CsNa<sub>2</sub>TaSe<sub>3</sub>O in Cm, No. 8, at 3 GPa / GGA-PBEsol / theoretical band gap E<sub>g</sub> 2.57 eV
RuPtAgAl in F-43m, No. 216 / HSEsol / theoretical band gap E<sub>g</sub> 0.00 eV
CSe in Pnma, No. 62 / B3LYP / theoretical band gap E<sub>g</sub> 4.46 eV
LiSc<sub>2</sub>OsO<sub>6</sub> in P2<sub>1</sub>/c, No. 14, +1.5% biaxial strain in the (001) plane, other dimensions held / evGW0@r2SCAN / theoretical band gap E<sub>g</sub> 2.23 eV